First-principles data

Formula	System	Theory	Remark	Closest beryllium–selenium distance, charge state +1 [angstrom]	Be off-site displacement, q = +1 [angstrom]	Closest beryllium–selenium distance, charge state -3 [angstrom]	Be off-site displacement, q = -3 [angstrom]
2H-WSe2	beryllium substitutional on tungsten	DD-RSH-CAM	this charge state isn't settled	2.15	0.81	2.26	0.76